Task: estimate the PBEsol ΔSCF on r2SCAN+rVV10 geometries result for a Mo atom (in Cl2MoO2; bonded to 2 O and 2 Cl, and to 2 F of the surface) of reacted MoO2Cl2 (turned into Cl2FMoO2 (with F from the slab, on F and Ti)) on fluorine-terminated anatase TiO2(101) with 5.2 terminal and 5.2 bridging F atoms per square nanometre (adsorbate coverage of 0.86 per nm²) (remark: not checked against measurements; other products may be lower; less sure, as electrons probably drifted into a level that the hole pulls down; less sure for a transition metal in a compound).
Answer: binding-energy shift ΔEB of the Mo 3d5/2 level from that of Mo bound to 2 O and 2 Cl in gaseous MoO2Cl2 0.14 eV

Task: estimate the PBEsol ΔSCF on r2SCAN+rVV10 geometries result for a Mo atom (bonded to 2 O and 2 Cl, and to 2 F of the surface) of intact adsorbed MoO2Cl2 on AlN(10-10), with one F on each top Al and one H on each top N (adsorbate coverage of 1.08 per nm²) (remark: not checked against measurements; less sure for a transition metal in a compound).
Answer: binding-energy shift ΔEB of the Mo 3d5/2 level from that of Mo bound to 2 O and 2 Cl in gaseous MoO2Cl2 -1.14 eV

Q: What does r2SCAN ΔSCF on r2SCAN+rVV10 geometries give for a Mo atom (in Cl4Mo; bonded to 4 Cl, and to 3 Ni of the surface) of the adsorbed product of the step MoCl5 → MoCl4* + Cl* on bare Ni(111) slab (adsorbate coverage of 1.20 per nm²) (remark: not checked against measurements; the product may have lower forms; about the mean of a spin-split line; less sure for a transition metal in a compound)?
A: The vacuum-referenced Mo 3d5/2 binding-energy shift from Mo bonded to 6 C in gas-phase molybdenum hexacarbonyl (using the adsorbate-free surface's work function) is -1.91 eV, the initial-state part of the Mo 3d5/2 shift (relative to Mo bonded to 6 C in gaseous hexacarbonylmolybdenum, after adding the adsorbate-free surface's work function) is 1.00 eV and the final-state (screening) part of the Mo 3d5/2 shift (relative to Mo bonded to 6 C in gaseous hexacarbonylmolybdenum, after adding the adsorbate-free surface's work function) is -2.91 eV.

Q: What does HSE06 ΔSCF on r2SCAN+rVV10 geometries give for a Mo atom (bonded to 6 C, and to Ga of the surface) of intact adsorbed Mo(CO)6 on bare GaN (10-10) substrate (adsorbate coverage of 1.01 per nm²) (remark: not checked against measurements; less sure for a transition metal in a compound)?
A: The Mo 3d5/2 BE shift from Mo bonded to 6 C in gaseous hexacarbonylmolybdenum is -0.79 eV.